First-principles data

low-density a-InGaZnO4 (ρ = 4.75 g/cm³), Ga atom (bonded to 4 O; 3.16 Å from the defect) at an O vacancy holding one H (charge -1; as H on metal; the missing O was bonded to 2 In, 1 Ga and 1 Zn; nearest metals Zn at 2.1 Å, Ga at 2.2 Å, In at 2.6 Å, Ga at 3.2 Å and In at 3.2 Å)
functional: r2SCAN meta-GGA
remark: not checked against measurements; a learned potential made the glass; it may ionize in a larger cell; metals trap two of the electrons, and in HSE06 such forms are almost never as stable as charge +1; includes a lasting rearrangement of the glass; without the cell's charged background, about 0.2 eV higher per unit of positive charge; with the core hole its sign may differ
initial-state Ga 1s binding-energy shift (relative to its element's mean in the defect-free film): -0.12 eV
initial-state Ga 1s binding-energy shift (relative to the same atom without the defect): 0.12 eV